When GaSb (#119) is calculated with r2SCAN+D3(BJ), the volume per atom is 28.4 Å³/atom.
We ran PET-OMAD-S (machine-learned potential) on a neutral N vacancy in MoN (P63/mmc) (32-atom cell, Mo-rich) and found that its E_form is 0.42 eV.
We ran LDA on the (10-10) surface of wurtzite AlP (P63mc) (13.4 Å film) and found that its ionization potential (IP) is 5.79 eV.
When the (0 1 0) orthorhombic CsPbBr₃ surface (6.8 Å thin film) is calculated with PBEsol, the surface formation energy is 0.19 J/m2.